Calculated properties

amorphous gallium-zinc oxide (1:2 Ga:Zn), Zn atom (bonded to 4 O; 2.97 Å from the defect) at interstitial H (charge -1; as a hydroxyl; nearest metals Ga at 2.3 Å, Ga at 2.5 Å, Ga at 2.5 Å, Zn at 3.0 Å and Zn at 3.5 Å)
functional: LAK on r2SCAN geometries
remark: such values missed their lab check; a learned potential made the glass; metals trap two of the electrons, and in HSE06 such forms are almost never as stable as charge +1
electric quadrupole interaction constant C_Q(⁶⁷Zn): -14.0 MHz

clean (0001) surface of ruthenium, band of the antisymmetric stretch of H bonded to Ru and Si (mixed with the bend of SiH bonded to three Ru; symmetric stretch of H bonded to Ru and Si; one mode per cell) at the reacting site before the step SiH3* → SiH2* + H* (earlier: SiH4 dissociates at its bond to H), 1.0 nm² cell
functional: rev-vdW-DF2
remark: such values missed their lab check in r2SCAN+rVV10; other bonds also changed, which the equation doesn't show
harm. freq.: 663 cm^-1

amorphous In-Ga-Zn oxide (In:Ga:Zn = 2:3:1), O atom (bonded to 1 In, 2 Ga and 1 Zn at 1.88 to 2.61 Å), defect-free, quenched sample 7
functional: r2SCAN with semicore states
remark: such values missed their lab check; a learned potential made the glass
¹⁷O quadrupole coupling C_Q (eQV_zz/h): -4.42 MHz

diffusion of the Ti self-interstitial along the Σ5 (210)[001] symmetric tilt grain boundary in rock-salt TiN
functional: GGA-PBEsol
remark: not checked against measurements
energy of the defect at the boundary minus that of the same defect in bulk TiN: -8.50 eV

the gas-phase ligand exchange W(CH3)3Br2 + Al(CH3)3 → W(CH3)4Br + Al(CH3)2Br
functional: r2SCAN-D4//ωB97X-D3(BJ)
remark: not checked against measurements; strong spin-orbit coupling is left out
enthalpy change of the reaction at 298 K: -8.5 kJ mol⁻¹

corundum (Al2O3), H_i-Zn_Al, net spin 0 μB at charge 0 and 1 μB at charge -1, in a metastable form at charge -1
functional: DD-r2SCAN
remark: one charge is never the lowest (negative U); such values missed their lab check
Franck–Condon relaxation energy in charge state 0 after a vertical transition from charge state -1: 4.96 eV

reaction Zr(cyclo[CCHCHCHCH])(Cp)* → Zr(Cp)* + cyclo[CCHCHCHCH]* on Al-terminated D023-ZrAl3(110)
functional: harmonic transition-state theory on RPBE//rev-vdW-DF2
log10(k_rev/s⁻¹) at 300 °C, per site at unit coverages: 5.0

reaction Al(CH3)3* → Al(CH3)2* + CH3* on Al-terminated RuAl(100) precovered with 2.5 (EtCp) per nm², 1.61 nm² cell
functional: r2SCAN+rVV10//rev-vdW-DF2
remark: this method puts whole depositions too far uphill; the layer rearranges into a higher form than its reference, and a lower one may exist; an adsorbed state may be short-lived; the search may have missed a lower arrangement of the layer
energy change of the surface reaction, each species adsorbed on its own: 0.65 eV

InGaZnO4 quenched into the amorphous state at 3 K ps⁻¹, Zn atom (bonded to 5 O at 2.00 to 2.24 Å), defect-free, quenched sample 6
functional: LAK on r2SCAN geometries
remark: such values missed their lab check; a learned potential made the glass
electric quadrupole interaction constant C_Q(⁶⁷Zn): -11.7 MHz

amorphous In-Ga oxide (In:Ga = 1:5), O atom (bonded to 1 In and 2 Ga at 1.85 to 2.02 Å), defect-free, quenched sample 8
functional: r2SCAN with semicore states
remark: such values missed their lab check; a learned potential made the glass
¹⁷O quadrupole coupling C_Q (eQV_zz/h): 5.41 MHz

polar orthorhombic (Pca21) Hf0.5Zr0.5O2 with C on 3.12% of the anion sites and compensating vacancies on 3.12% of the O sites, stress-free, one quasi-random Hf16Zr16C2O60 cell, single domain, axis 1 the long one and 3 along the polarization as counted from fluorite
functional: DFT-LDA
remark: not checked against measurements
33 component of the piezoelectric stress tensor e: -0.87 C/m²
31 component of the piezoelectric stress tensor e: -0.38 C/m²
32 component of the piezoelectric stress tensor e: -0.98 C/m²
15 component of the piezoelectric stress tensor e: 0.07 C/m²
24 component of the piezoelectric stress tensor e: 0.97 C/m²

La2Si2O7 with an amorphous structure, reaction La-O + NH3 → La-NH2 + H-O of one molecule with one La-O bond, at one 2.43 Å bond picked as typical, with the attacked La bonded to 8 O, and the leaving O to 1 Si and 2 La at angles of 108° and 157° to the bond, with the molecule beside it, before it reacts
functional: r2SCAN+rVV10
remark: a learned potential made the glass; other bonds change too
Bader charge on the attacked La atom: 2.22 e
Bader charge on the leaving O atom: -1.54 e
partial charge (Bader) on the molecule's N: -1.37 e
atoms-in-molecules (AIM) net charge of the transferred hydrogen: 0.50 e

amorphous Ru48Ta12C40, melt-quenched, atoms at rest
functional: LDA + Kubo-Greenwood on PBEsol geometries
remark: the same calculation in r2SCAN missed its lab check on glasses; some light atoms bonded to each other; a learned potential made the glass
electrical resistivity in the T → 0 limit: 184 micro-ohm cm

amorphous In-Ga-Zn-O (In:Ga:Zn = 1:3:2), O atom (bonded to 2 Ga and 1 Zn; 2.73 Å from the defect) at an O vacancy with one H 2.5 Å away (charge -1; as H on metal; the missing O was bonded to 2 In, 1 Ga and 1 Zn; the metals nearest to the vacant site are In at 1.8 Å, In at 1.9 Å, Ga at 2.3 Å, Zn at 2.5 Å and Zn at 3.7 Å)
functional: HSE06 on r2SCAN geometries
remark: such values missed their lab check; a learned potential made the glass; metals trap two of the electrons, and in HSE06 such forms are almost never as stable as charge +1
¹⁷O quadrupole coupling C_Q (eQV_zz/h): -3.56 MHz

TS1 for Si–O bond cleavage in Si(OSiH3)(OH)2-OH (SiO2 cluster model) by aqueous H2F3⁻, 3 further explicit waters, etchant at 1 mol/L, associative path; at this point: Si-F forms and H transfer
functional: B3LYP-D4/C-PCM
Si-O bond distance (bond to the leaving group): 1.656 angstrom
magnitude of the imaginary vibrational frequency: 152 cm^-1
length of the forming Si–F bond: 2.193 angstrom
angle θ between the incipient bond and the bond to the leaving group (LG): 80 deg

pristine GaAs (110) facet, C atom (bonded to 3 C) of intact adsorbed Pt(MeCp)Me3, coverage 0.74 per nm²
functional: r2SCAN ΔSCF on r2SCAN+rVV10 geometries
remark: its lab check passed, but had no case like this; partly dissociated, with a bond stretched by over 18%
C 1s core-level binding energy (CLBE, from the surface's pre-adsorption vacuum level, aligned to one measured peak): 289.24 eV

product complex of the gas-phase ligand exchange SiH(N(CH3)2)3 + Al(CH3)3 → SiH(CH3)(N(CH3)2)2 + Al(N(CH3)2)(CH3)2, singlet
functional: ωB97M-V//ωB97X-D3(BJ)
remark: not checked against measurements
H − H(separated reactants) at 298 K: -116.9 kJ mol⁻¹

short-circuited IrO2(100)/Hf0.5Zr0.5O2(001)/IrO2(100) capacitor with a polar Pca2_1 film and O-terminated electrodes, 8 cation planes thick, ordered alloy, rutile IrO2 strained to fit the film, abrupt single-domain model, polarization counted from cubic fluorite, with 1 O added for each outermost cation at its top interface, polarized toward the top interface, at the interface that the polarization points toward
functional: r2SCAN+rVV10
remark: not checked against measurements; the film reconstructed here
density of atomic contacts across the interface between film-side Zr and electrode-side O: 1.3 per nm²
min. contact length (film Zr to electrode O): 2.25 angstrom
avg. contact length, film Zr to electrode O: 2.25 angstrom
density of atomic contacts across the interface between film-side Zr and electrode-side Ir: 6.3 per nm²
min. contact length (film Zr to electrode Ir): 3.24 angstrom
avg. contact length, film Zr to electrode Ir: 3.54 angstrom

MoOI2_ads → MoI2_ads + O_ads on silicon-terminated Mo5Si3(110)
functional: RPBE//rev-vdW-DF2
remark: this method puts whole depositions too far uphill
energy change of the surface reaction, each species adsorbed on its own: -0.75 eV

monoclinic HfO2 (P2_1/c), Ti_Hf-Ca_Hf, charge -1, spin 1/2, about C1 symmetry, nucleus: Hf with 7 O at 1.98 to 2.30 Å, 2.18 Å from the atom with the most spin
functional: PBEsol on HSE06 geometries
remark: this charge is never the stable one
Voronoi spin population of the atom: -0.010 electrons

amorphous indium-zinc oxide (1:3 In:Zn), O atom (neighbours Zn at 1.95 Å (which has 4 O), Zn at 1.97 Å (4 O), Zn at 1.97 Å (4 O), Zn at 2.05 Å (6 O); 3.33 Å from the defect) at interstitial H (charge -1; as H on metal; nearest metals Zn at 1.6 Å, Zn at 1.9 Å, In at 2.2 Å, Zn at 3.0 Å and Zn at 3.1 Å)
functional: r2SCAN ΔSCF
remark: not checked against measurements; a learned potential made the glass; usually not the lowest form at this charge; without the cell's charged background, about 0.2 eV higher per unit of positive charge
core-electron binding energy shift ΔCEBE of O 1s from the O mean in the defect-free film: -0.40 eV

amorphous gallium-zinc oxide (5:1 Ga:Zn), O atom (neighbours Ga at 1.85 Å (which has 4 O), Ga at 1.90 Å (4 O), Ga at 1.94 Å (3 O); 2.88 Å from the defect) at an O vacancy (charge 0; the missing O was bonded to 2 Ga and 1 Zn; nearest metals Ga at 1.6 Å, Ga at 1.7 Å, Zn at 2.6 Å, Ga at 3.0 Å and Ga at 3.3 Å)
functional: LAK ΔSCF on r2SCAN geometries
remark: not checked against measurements; a learned potential made the glass
core-electron binding energy shift ΔCEBE of O 1s from the O mean in the defect-free film: 0.46 eV

Si (Fd-3m), O on Si's site at the perfect screw dislocation, Burgers vector 1/2⟨110⟩, line along ⟨110⟩, core structure: glide set, reconstructed with a double period, one defect per 15.4 Å of line
functional: r2SCAN meta-GGA
remark: this method missed its lab check
defect–dislocation binding energy for q = 0, positive for attraction: 2.38 eV

antipolar orthorhombic (Pbca) ZrO2 with Al on 6.25% of the cation sites and compensating vacancies on 1.56% of the O sites, with the dopants filling adjacent cation planes in turn, normal to the polar phase's c axis, stress-free, Zr30Al2O63 cell
functional: r2SCAN meta-GGA
remark: not checked against measurements
minimum pseudocubic lattice parameter: 5.032 angstrom
intermediate pseudocubic lattice constant: 5.080 angstrom
longest pseudocubic axis: 5.237 angstrom

amorphous In-Ga-Zn oxide (In:Ga:Zn = 1:4:1), Ga atom (bonded to 4 O; 2.28 Å from the defect) at an O vacancy (charge +2; the missing O was bonded to 3 Ga; nearest metals Ga at 1.7 Å, Ga at 2.3 Å, Ga at 2.3 Å, Ga at 3.4 Å and Ga at 3.6 Å)
functional: r2SCAN meta-GGA
remark: not checked against measurements; a learned potential made the glass; without the cell's charged background, about 0.2 eV higher per unit of positive charge; with the core hole its sign may differ
initial-state gallium 1s core-electron binding energy minus its mean value in the film without defects: 0.17 eV
initial-state chemical shift of the Ga 1s XPS binding energy from the same atom's defect-free value: 0.16 eV

polar orthorhombic (Pca21) HfO2 with Sr on 3.12% of the cation sites, compensating vacancies on 1.56% of the O sites and uncompensated vacancies on 1.56% of the O sites, stress-free, one quasi-random Hf31SrO62 cell, uniform polarization reversal with the polar and spacer layers swapping roles
functional: GGA-PBEsol
remark: the same calculation in r2SCAN+rVV10 missed its lab check; another path to the same state is lower; real films switch at far lower fields
intrinsic switching field from the maximum slope of the energy path, forward: 15.9 MV/cm
intrinsic Ec from the steepest slope of the path (backward): 13.6 MV/cm

amorphous indium-zinc oxide (5:1 In:Zn), O atom (bonded to 4 In; 2.77 Å from the defect) at an O vacancy (charge +2; the missing O was bonded to 3 In and 1 Zn; nearest metals In at 2.2 Å, In at 2.3 Å, Zn at 2.7 Å, In at 2.7 Å and In at 3.4 Å)
functional: LAK on r2SCAN geometries
remark: such values missed their lab check; a learned potential made the glass
¹⁷O quadrupole coupling C_Q (eQV_zz/h): -2.66 MHz

beta-Ga2O3, Os_Ga defect, on the Ga site with 6 O neighbours at a mean 2.00 Å, net spin 3 μB at charge +2 and 2 μB at charge +1
functional: HISS
remark: from an extrapolated curve; such barriers missed their lab check, and real ones can be far lower
classical barrier to electron trapping by the defect in charge state +2, from configuration-coordinate curves: 1.13 eV

monoclinic ZrO2, Fe_Zr defect, charge -2, spin 2, about C1 symmetry, nucleus: O with 3 Zr at 2.09 to 2.21 Å and 1 Fe at 2.29 Å, 2.29 Å from the atom with the most spin
functional: HSE06 hybrid DFT
integrated p spin density inside the atomic PAW sphere: 0.019 electrons

gas-phase dissociative electron attachment e⁻ + Mg(NEtMe)2 → Mg(NEtMe) + NEtMe⁻
functional: B2GP-PLYP-D3(BJ)//ωB97X-D3(BJ)
remark: not checked against measurements
thermochemical onset at 0 K: 2.40 eV

the reaction NiCl* → Ni* + Cl* on Ni/Si-terminated NiSi(010) (axes b < a < c)
functional: harmonic transition-state theory on rev-vdW-DF2
remark: this method missed its lab check on barriers; the saddle has no imaginary mode on a rigid slab; the saddle is mainly another motion than the bond's breaking
log10 of the forward rate constant in s⁻¹ at 200 °C: 11.3
log10 of the forward rate constant in s⁻¹ at 300 °C: 11.5
log10 of the forward rate constant in s⁻¹ at 400 °C: 11.7
log10(k_rev/s⁻¹) at 300 °C, per site at unit coverages: 10.0

one monolayer of PbGeSe2 in the SnS structure type, oriented with Ge,Se above and Pb,Se below, uniform polarization reversal at fixed lattice, at the transition state
functional: r2SCAN+rVV10
remark: not checked against measurements
smallest Pb-Se separation for Pb atoms having 5 neighbors: 2.75 angstrom
longest Pb–Se bond distance at the 5-coordinate Pb site: 3.09 angstrom
smallest Ge-Se separation for Ge atoms having 5 neighbors: 2.50 angstrom
longest Ge–Se bond distance at the 5-coordinate Ge site: 3.36 angstrom